Simulation summary

Q: What does optB86b-vdW give for a 3-layer GaSe slab in the AbbA/CaaC/AbbA stacking order (stacking order: bottom → top, anions: uppercase) (remark: not checked against measurements; sensitive to the choice of valence shells)?
A: The interlayer binding energy E_b per interface is 18.70 meV/Å².